DFT results

compound  symmetry  case  functional  remark  electron affinity [eV]
rhombohedral Ca2AsI (11-20) surface  R-3m  6.5-Å-thick slab  AM05  -  2.3
Ca5S4Se  C2/m  (010) surface, 6.0 Å film  HSE12s  -  2.3
rhombohedral lanthanum sesquiselenide (0001) surface  R-3c  13.0-Å-thick slab  DFT (PBEsol)  -  4.6
CuP2BiSe6  R-3  sheet, 1 layer  r²SCAN+D3(BJ)  doubtful  4.2
orthorhombic BaPdS2 (110) surface  Cmcm  11.3-Å-thick slab  mTASK  -  2.1
MnSn2O2Cl2  -  Te incorporated on the Cl sublattice (TeCl) in a sheet, sublattice concentration 1/10  HSE12  not the ground state; doubtful  5.0
Sn3Ge2S2Se8  Cm  sheet, 1 layer  DFT-LDA  doubtful  5.7
LiAs  P21/c  (001) surface, 9.4 Å film  r2SCAN meta-GGA  -  2.9
CdHgS2  Pna21  (100) surface, 7.2 Å film  HSE06 hybrid DFT  -  4.3
Mg2MnCl6  -  O incorporated on the Cl sublattice (OCl) (next to 1 Mg and 2 Mn) in a sheet, sublattice concentration 1/18  DFT-LDA  -  5.9
rhombohedral ZrBrCl  R3m  2D form, layer count 3  BEEF-vdW  doubtful  4.4
trigonal Ba2MgF6 (10-10) surface  P-3m1  14.9-Å-thick slab  DFT (PBEsol)  -  0.7